| formula | space group | system | method | remark | result |
|---|---|---|---|---|---|
| gaseous GaCl2(hmds) | - | name: (bis(trimethylsilyl)amido)dichlorogallium | G0W0@ωB97X-D3(BJ)//ωB97X-D3(BJ) | not checked against measurements | binding energy of occupied level 14 (counted from the highest, with levels of like energy grouped) 14.8 eV; binding energy of occupied level 15 (counted from the highest, with levels of like energy grouped) 15.1 eV; binding energy of occupied level 16 (counted from the highest, with levels of like energy grouped) 16.0 eV; binding energy of occupied level 17 (counted from the highest, with levels of like energy grouped) 16.8 eV; binding energy of occupied level 18 (counted from the highest, with levels of like energy grouped) 22.2 eV; binding energy of occupied level 19 (counted from the highest, with levels of like energy grouped) 22.8 eV |
| clean (110)-oriented InAs surface | - | reaction H2S(g) → SH* + H* (dissociative adsorption; SH goes to the In atom and H to the As atom) at two bonded surface atoms (bare In and bare As), surface cell area 1.57 nm² | HSE06-D3(BJ)//r2SCAN+rVV10 | r2SCAN+rVV10 missed its lab check on barriers | activation barrier (from the adsorbed state) 1.05 eV; transition-state energy (relative to the separated reactants) 0.18 eV; reverse barrier 1.10 eV |
| Si(111), with one H on each top Si atom | - | etch step (*Si)Si(OH)3 + H(g) → *Si• + SiH(OH)3(g) (H• breaking the last Si-Si back bond), 1.15 nm² cell | HSE06-D3(BJ)//r2SCAN+rVV10 | this method missed its lab check on barriers; a lower path may exist; a state is metallic, and so sensitive to the k-mesh; its electronic state is in doubt; semilocal DFT tends to lower or remove radicals' barriers | transition-state energy (relative to the separated reactants) 0.80 eV |
| amorphous indium gallium oxide with an atomic In:Ga ratio of 2:1 | - | Ga atom (bonded to 5 O; 2.36 Å from the defect) at an O vacancy with one H 4.1 Å away (charge -1; as H on metal; the missing O was bonded to 1 In and 2 Ga; the metals nearest to the vacant site are In at 1.6 Å, In at 1.6 Å, In at 2.9 Å, In at 3.2 Å and Ga at 3.5 Å) | r²SCAN | such values missed their lab check; a learned potential made the glass; metals trap two of the electrons, and in HSE06 such forms are almost never as stable as charge +1 | quadrupole coupling C_Q of ⁷¹Ga 18.4 MHz; field-gradient asymmetry η 0.69 |
| bare TiN(100) | - | N atom (bonded to 2 C and Si, and to Ti of the surface) of intact adsorbed SiH3(NMe2), coverage 0.86 per nm² | r2SCAN on r2SCAN+rVV10 geometries | the hole is probably overscreened in this small cell | Bader charge of N (with the core hole, counting its charge) -1.32 e; adsorbate's gain of Bader electrons with the core hole (which overstates the charge transfer) 0.47 |
| amorphous oxide with a metal composition of In:Ga:Zn = 2:3:1 | - | In atom (bonded to 6 O; 2.57 Å from the defect) at interstitial H (charge -1; as a hydroxyl; nearest metals Zn at 2.3 Å, Zn at 2.4 Å, In at 2.6 Å, Ga at 2.6 Å and Ga at 2.7 Å) | LAK on r2SCAN geometries | such values missed their lab check, which had only other elements; a learned potential made the glass; metals trap two of the electrons, and in HSE06 such forms are almost never as stable as charge +1; includes a lasting rearrangement of the glass | quadrupole coupling C_Q of ¹¹⁵In -116 MHz |
| a-InGaZnO4 terminated by OH at an areal density of 6.9 nm⁻² | - | band of the Si-O stretch of O bonded to Ga and Si (one mode per cell) at the reacting site before the step O-H* + O-Si(SiCl3)Cl2* → (O)2Si(SiCl3)Cl* + HCl (earlier: Si2Cl6 binds at O-H and loses Cl as HCl; SiCl3 = trichlorosilyl), 1.2 nm² supercell | rev-vdW-DF2 | such values missed their lab check in r2SCAN+rVV10; one small patch, and a learned potential made the glass | harmonic wavenumber 1001 cm-1 |
| 4H-silicon carbide | - | silicon-site mercury (Hg_{Si}), 4H polytype, charge +1, spin 3/2, on the hexagonal site of Si, about C3v symmetry, nucleus: C with 3 Si at 1.86 Å and 1 Hg at 2.19 Å, with the most spin, mean of 4 alike | r2SCAN on HSE06 geometries | - | net spin on the atom (in its Voronoi cell) 0.420 electrons |
| c-boron nitride | - | boron-site titanium (Ti_{B}), charge -1, spin 1, about Td symmetry, nucleus: Ti with 4 N at 1.89 Å, part of the defect and with the most spin | HSE06 | - | net spin on the atom (in its Voronoi cell) 1.578 electrons; net s spin on the atom (in its PAW sphere) 0.014 electrons; net p spin on the atom (in its PAW sphere) 0.010 electrons; net d spin on the atom (in its PAW sphere) 1.565 electrons |
| amorphous indium zinc oxide with an atomic In:Zn ratio of 1:2 | - | O atom (bonded to 1 In and 3 Zn; 2.81 Å from the defect) at an O vacancy holding one H (charge +1; as H on metal; the missing O was bonded to 4 Zn; nearest metals Zn at 1.8 Å, Zn at 1.8 Å, Zn at 2.0 Å, Zn at 2.4 Å and Zn at 3.1 Å) | r²SCAN | not checked against measurements; a learned potential made the glass; without the cell's charged background, about 0.2 eV higher per unit of positive charge; with the core hole its sign may differ | initial-state O 1s binding-energy shift (relative to its element's mean in the defect-free film) 0.37 eV; initial-state O 1s binding-energy shift (relative to the same atom without the defect) 0.32 eV |
| zinc-blende GaP | F-43m | Mg on Ga's site next to N on P's site, charge -1, C3v symmetry, local vibrational mode: the 2nd highest of 3, mainly a stretch of Mg-N | PBEsol at r2SCAN's lattice | - | harmonic wavenumber (64-site cell, one k-point) 488 cm-1 |
| the gas-phase dissociative ionization e⁻ + RuCpH(CO) → RuCpH⁺ + CO + 2 e⁻ | - | - | CCSD(T)//ωB97X-D3(BJ) | not checked against measurements; some of this molecule's thresholds have a large triples correction | thermochemical threshold energy at 0 K 9.31 eV |
| B4 zinc oxide | - | silver–vacancy complex (Ag_{Zn}–v_{O}), most stable geometry for each charge state | r²SCAN | not checked against measurements | relaxation volume (charge -1, Fermi level at the valence band top) -4.4 Å³; relaxation volume (charge -1, Fermi level at the conduction band bottom) -6.1 Å³; slope of the formation energy with tensile biaxial strain in the (001) plane (charge -1, Fermi level at the valence band top) 64 meV/%; slope of the formation energy with tensile strain under uniaxial stress along [100] (charge -1, Fermi level at the valence band top, minimum over orientations) 17 meV/%; slope of the formation energy with tensile strain under uniaxial stress along [100] (charge -1, Fermi level at the valence band top, maximum over orientations) 17 meV/% |
| Bi adatom on W(211) | - | - | transition-state theory on RPBE with PBEsol's prefactor | the same calculation in r2SCAN+rVV10 missed its lab check on barriers | rate per path of hopping in the easiest direction (25 °C) 1.5e+07 s⁻¹; rate per path of hopping in the easiest direction (100 °C) 1.4e+08 s⁻¹; rate per path of hopping in the easiest direction (250 °C) 1.8e+09 s⁻¹; rate per path of hopping in the easiest direction (400 °C) 7.6e+09 s⁻¹ |
| Al5W | P6322 | carbon–vacancy complex (C_{i}–v_{Al}), vacant Al 2b site | LAK + defect scattering theory | not checked against measurements; only the initial slope, as a whole at.% may add far less | residual resistivity in the dilute limit (averaged over directions) 36.9 μΩ cm per at.% |
| splitting of chemisorbed SiClI into adsorbed SiI and a chlorine adatom on Si-terminated Mo5Si3(110) | - | - | harmonic transition-state theory on r2SCAN+rVV10//rev-vdW-DF2 | the same calculation in rev-vdW-DF2 missed its lab check on barriers | log10 of the forward rate constant in s⁻¹ (200 °C) 3.5; log10 of the forward rate constant in s⁻¹ (300 °C) 5.1; log10 of the forward rate constant in s⁻¹ (400 °C) 6.2; log10 of the backward rate constant in s⁻¹ (300 °C, per site at unit coverages) 1.8 |
| amorphous In-Ga-Zn oxide (In:Ga:Zn = 1:4:1) | - | O atom (bonded to 1 In and 2 Ga; to 1 In and 3 Ga without the defect; 2.12 Å from the defect) at an O vacancy holding one H (charge +1; as H on metal; the missing O was bonded to 1 In, 1 Ga and 2 Zn; nearest metals Zn at 1.9 Å, Zn at 1.9 Å, In at 2.2 Å, Ga at 2.5 Å and Ga at 3.6 Å) | r²SCAN | such values missed their lab check; a learned potential made the glass | quadrupole coupling C_Q of ¹⁷O 5.36 MHz; field-gradient asymmetry η 0.71 |
| reaction 1/2 [Cu(Me-amd)]2(g) + 1/2 H2(g) → Cu(s) + HMe-amd(g) | - | HMe-amd: N,N'-dimethylacetamidine, Me-amd: N,N'-dimethylacetamidinate | rev-vdW-DF2 | this method missed its lab check, putting depositions too far uphill | electronic reaction energy -0.70 eV; reaction free energy with each gas at 1 bar (200 °C) -0.76 eV; reaction free energy with each gas at 1 bar (300 °C) -0.79 eV; reaction free energy with each gas at 1 bar (400 °C) -0.82 eV |
| the transition state of the gas-phase protolysis Rh(MeCp)(chd) + PH3 → Rh(PH2)(chd) + MeCpH | - | singlet path; MeCpH: 1-methylcyclopentadiene, chd: 1,3-cyclohexadiene | ωB97X-D3(BJ) | - | Rh-C distance (breaking bond) 2.27 Å; Rh-C Mayer bond order (breaking bond) 0.72; H-P distance (breaking bond) 1.72 Å; H-P Mayer bond order (breaking bond) 0.46; Rh-P distance (forming bond) 2.26 Å; Rh-P Mayer bond order (forming bond) 0.84 |
| amorphous oxide with a metal composition of In:Ga:Zn = 2:1:3 | - | O atom (bonded to 2 In and 1 Ga at 1.91 to 2.41 Å), pristine, quenched model 5 | LAK on r2SCAN geometries | such values missed their lab check; a learned potential made the glass | quadrupole coupling C_Q of ¹⁷O 5.40 MHz |
| Al(CH3CH(CH2)CH3)2* → Al(CH3CH(CH2)CH3)* + CH3CH(CH2)CH3* at the Al-terminated Ni2Al3 (10-11) surface | - | - | harmonic transition-state theory on RPBE//rev-vdW-DF2 | the saddle has no imaginary mode on a rigid slab | log10 of the forward rate constant in s⁻¹ (200 °C) 12.4; log10 of the forward rate constant in s⁻¹ (300 °C) 12.4; log10 of the forward rate constant in s⁻¹ (400 °C) 12.4; log10 of the backward rate constant in s⁻¹ (300 °C, per site at unit coverages) 5.1 |
| H2PO4⁻-mediated Si–N bond breaking in the Si(NH2)F2-NHSiH3 cluster model of silicon nitride in water | - | explicit solvation by 3 further H2O, 1 mol dm⁻³ etchant, by an associative mechanism | r2SCAN-D4/SMD//B3LYP-D4 | this method missed its lab check | Gibbs energy of the reactant complex relative to the separated reactants (25 °C) 13.8 kJ/mol; Gibbs energy of the first transition state relative to the separated reactants (Si-O forms and H transfer, 25 °C) 33.4 kJ/mol; Gibbs energy of the first intermediate relative to the separated reactants (adduct, 25 °C) -38.9 kJ/mol; Gibbs energy of the second transition state relative to the separated reactants (Si-O forms, 25 °C) -3.7 kJ/mol; Gibbs energy of the second intermediate relative to the separated reactants (adduct, 25 °C) -20.9 kJ/mol; Gibbs energy of the third transition state relative to the separated reactants (H transfer, 25 °C) -25.2 kJ/mol |
| P vacancy (V_P) near the heterojunction of pseudomorphic In0.5Ga0.5P with GaAs(001) | - | in the In0.5Ga0.5P, 3.5 Å away from interface 1, site bonded to 2 gallium and 2 indium atoms | HSE06 | one site in one model | net spin moment (charge state -3) 0.00 μB; shortest distance across the vacancy, Ga-In (charge state -3) 2.65 Å |
| tetragonal SrTiO3 | I4/mcm | Ni on Ti's site, charge -1, spin 1/2, about C1 symmetry, nucleus: O with 1 Ni at 1.92 Å, 1 Ti at 1.92 Å and 4 Sr at 2.66 to 2.79 Å, 1.92 Å from the atom with the most spin | HSE06 | some of the distortion may be the host's own | net p spin on the atom (in its PAW sphere) -0.019 electrons |